First-principles data

beta-Ga2O3 (space group C2/m), (Va_{Ga}–S_{O}) defect complex, CN(Ga site) = 4 O at 1.84 Å on average, CN(O site) = 3 Ga at 1.87 Å on average, total moment 1 μ_B in the +2 charge state and 0 μ_B in the +1 charge state, using the metastable structure of the +1 charge state; r²SCAN (remark: it has rearranged away from the named sites; one charge is never the lowest (negative U); the same atoms are lower as another defect; the host also self-traps holes; from an extrapolated curve; such barriers missed their lab check, and real ones can be far lower); classical hole trapping barrier from configuration-coordinate potential energy curves, defect charge +1 before capture 0.11 eV; Marcus hole-capture barrier, q = +1 0.10 eV
ordered Hf0.5Zr0.5O2 (space group Pc), Ag_{Hf}, N↑ − N↓ equivalent to 1 μB at q = -2 and 0 μB at q = -3; r²SCAN (remark: such barriers missed their lab check, and real ones can be far lower); electron capture barrier Eb (classical, CCD, initial charge state q = -2) 0.49 eV; Eb (Marcus), electron capture, q = -2 0.49 eV
A-type La2O3, Ti_{La}, total magnetization (μB): 1 for q = 0, 0 for q = -1, metastable minimum for q = -1; r²SCAN (remark: from an extrapolated curve; such barriers missed their lab check, and real ones can be far lower); electron capture barrier Eb (classical, CCD, initial charge state q = 0) 0.19 eV; Eb (Marcus), electron capture, q = 0 0.20 eV
monoclinic ZrO2 (space group P2_1/c), Se_{O}, oxygen site having 4 zirconium neighbours, mean distance 2.21 Å, excess of spin-up over spin-down worth 1 μB at charge +5 and 0 μB at charge +4; r²SCAN (remark: it has rearranged away from the named sites; one charge is never the lowest (negative U); an unsure charge correction; one charge would lose its carrier to a band; the host also self-traps holes; such barriers missed their lab check, and real ones can be far lower); classical hole trapping barrier from configuration-coordinate potential energy curves, defect charge +4 before capture 0.37 eV
4H-SiC, (Ti_{Si}–Ge_{Si}) defect complex, hk configuration on Si sites, total magnetic moment 0 μ_B for q = 0 and 1 μ_B for q = -1; HISS (remark: the pair isn't bound at some charges; such barriers missed their lab check, and real ones can be far lower); electron capture barrier Eb (classical, CCD, initial charge state q = 0) 0.02 eV; Eb (Marcus), electron capture, q = 0 0.02 eV
rutile TiO2, Hg_{Ti}, N↑ − N↓ equivalent to 0 μB at q = +2 and 1 μB at q = +1; HISS (remark: one charge is never the lowest (negative U); depends on the cell's size; the host also self-traps holes; such barriers missed their lab check, and real ones can be far lower); classical hole trapping barrier from configuration-coordinate potential energy curves, defect charge +1 before capture 0.01 eV; Marcus hole-capture barrier, q = +1 0.00 eV
β-Si3N4 (space group P6_3/m), Tc_{Si}, total magnetization (μB): 0 for q = -3, 1 for q = -4, metastable minimum for q = -4; HISS (remark: one charge is never the lowest (negative U); an unsure charge correction; such barriers missed their lab check, and real ones can be far lower); electron capture barrier Eb (classical, CCD, initial charge state q = -3) 0.18 eV; Eb (Marcus), electron capture, q = -3 0.17 eV
monoclinic HfO2 (space group P21/c), W on Hf's site next to a vacancy of O, on the O site with 3 Hf neighbours at a mean 2.08 Å, net spin 2 μB at charge -2 and 1 μB at charge -3; HSE06 (remark: the spin is unsure; such barriers missed their lab check, and real ones can be far lower); electron capture barrier Eb (classical, CCD, initial charge state q = -2) 0.00 eV; Eb (Marcus), electron capture, q = -2 0.00 eV
wurtzite GaN (space group P63mc), B on Ga's site next to a vacancy of Ga, net spin 2 μB at charge +1 and 3 μB at charge 0; HISS (remark: the same atoms are lower as another defect; may be a broken-symmetry spin state; the spin is unsure; the carrier's state changes on the way, so the curve is extrapolated; the carrier changes its orbital on the way; from an extrapolated curve; such barriers missed their lab check, and real ones can be far lower); electron capture barrier Eb (classical, CCD, initial charge state q = +1) 1.73 eV
alpha-Al2O3, (Va_{O}–La_{Al}) defect complex, N↑ − N↓ equivalent to 1 μB at q = +3 and 0 μB at q = +2; HSE06 (remark: such barriers missed their lab check, and real ones can be far lower); classical hole trapping barrier from configuration-coordinate potential energy curves, defect charge +2 before capture 0.25 eV
GaAs, Mo_{i}, N↑ − N↓ equivalent to 2 μB at q = +2 and 1 μB at q = +1; DD-r2SCAN (remark: from an extrapolated curve; such barriers missed their lab check, and real ones can be far lower); electron capture barrier Eb (classical, CCD, initial charge state q = +2) 1.03 eV; classical hole trapping barrier from configuration-coordinate potential energy curves, defect charge +1 before capture 0.09 eV
zinc blende Si0.5Ge0.5, Cd_{Si}, alloy with ordered site occupancy, spin-only moment 1 μ_B at charge state -1, 0 μ_B at charge state -2; r²SCAN (remark: less sure for a partly filled level; such barriers missed their lab check, and real ones can be far lower); electron capture barrier Eb (classical, CCD, initial charge state q = -1) 0.25 eV
Si, (N_{i}–Ge_{Si}) defect complex, total magnetization (μB): 1 for q = 0, 0 for q = -1, metastable minimum for q = -1; r²SCAN (remark: one charge would lose its carrier to a band; such barriers missed their lab check, and real ones can be far lower); electron capture barrier Eb (classical, CCD, initial charge state q = 0) 0.04 eV; Eb (Marcus), electron capture, q = 0 0.04 eV; Marcus hole-capture barrier, q = -1 0.75 eV
c-BAs, Va_{As}, N↑ − N↓ equivalent to 1 μB at q = 0 and 0 μB at q = -1; r²SCAN (remark: the same atoms are lower as another defect; the spin is unsure; may be a broken-symmetry spin state; from an extrapolated curve; such barriers missed their lab check, and real ones can be far lower); classical hole trapping barrier from configuration-coordinate potential energy curves, defect charge -1 before capture 2.23 eV
α-quartz SiO2 (space group P3221), Ge on Si's site next to Zr on Si's site, net spin 0 μB at charge 0 and 1 μB at charge -1; HISS (remark: the same atoms are lower as another defect; the pair isn't bound at some charges; one vibration describes it poorly; from an extrapolated curve; such barriers missed their lab check, and real ones can be far lower); electron capture barrier Eb (classical, CCD, initial charge state q = 0) 0.47 eV; Eb (Marcus), electron capture, q = 0 0.36 eV; Marcus hole-capture barrier, q = -1 1.26 eV
Ge, (P_{Ge}–P_{Ge}) defect complex, N↑ − N↓ equivalent to 0 μB at q = +2 and 1 μB at q = +1; HSE06 (remark: the pair isn't bound at some charges; from an extrapolated curve; such barriers missed their lab check, and real ones can be far lower); electron capture barrier Eb (classical, CCD, initial charge state q = +2) 0.11 eV; Eb (Marcus), electron capture, q = +2 0.03 eV; Marcus hole-capture barrier, q = +1 0.02 eV
wurtzite AlN (space group P63mc), C on N's site next to a vacancy of Al, net spin 0 μB at charge 0 and 1 μB at charge -1, in a metastable form at charge 0; r²SCAN (remark: one charge is never the lowest (negative U); the same atoms are lower as another defect; a lower electronic state was found; such barriers missed their lab check, and real ones can be far lower); classical hole trapping barrier from configuration-coordinate potential energy curves, defect charge -1 before capture 0.02 eV; Marcus hole-capture barrier, q = -1 0.02 eV
bixbyite In2O3 (space group Ia-3), Co on In's site, on the In site with 6 O neighbours at a mean 2.18 Å, net spin 4 μB at charge 0 and 3 μB at charge -1; r²SCAN (remark: the spin is unsure; a lower electronic state was found; the carrier changes its orbital on the way; a real capture probably passes through an excited state; one charge would lose its carrier to a band; the host also self-traps holes; from an extrapolated curve; such barriers missed their lab check, and real ones can be far lower); classical hole trapping barrier from configuration-coordinate potential energy curves, defect charge -1 before capture 0.39 eV; Marcus hole-capture barrier, q = -1 0.45 eV
zinc-blende ZnS (space group F-43m), vanadium (V, which isn't a vacancy) on Zn's site, net spin 2 μB at charge +1 and 3 μB at charge 0; HSE06 (remark: from an extrapolated curve; such barriers missed their lab check, and real ones can be far lower); electron capture barrier Eb (classical, CCD, initial charge state q = +1) 0.65 eV
monoclinic ZnGaInO4 (space group P2/m), Va_{In}, cation-ordered model, 6-fold O-coordinated In site, mean neighbour distance 2.19 Å, spin moment 1 μB at charge 0 and 2 μB at charge -1, higher-energy local minimum at charge 0; HSE06 (remark: may be a broken-symmetry spin state; one charge is never the lowest (negative U); the carrier's state changes on the way, so the curve is extrapolated; the carrier changes its orbital on the way; from an extrapolated curve; such barriers missed their lab check, and real ones can be far lower); electron capture barrier Eb (classical, CCD, initial charge state q = 0) 0.25 eV
CdTe, Zr_{Cd}, N↑ − N↓ equivalent to 0 μB at q = +2 and 1 μB at q = +1; HSE06 (remark: such barriers missed their lab check, and real ones can be far lower); electron capture barrier Eb (classical, CCD, initial charge state q = +2) 0.17 eV; Eb (Marcus), electron capture, q = +2 0.17 eV; classical hole trapping barrier from configuration-coordinate potential energy curves, defect charge +1 before capture 0.41 eV; Marcus hole-capture barrier, q = +1 0.36 eV
cubic CaF2, La_{Ca}, N↑ − N↓ equivalent to 0 μB at q = -1 and 1 μB at q = -2; DD-r2SCAN (remark: such barriers missed their lab check, and real ones can be far lower); electron capture barrier Eb (classical, CCD, initial charge state q = -1) 0.00 eV; Eb (Marcus), electron capture, q = -1 0.00 eV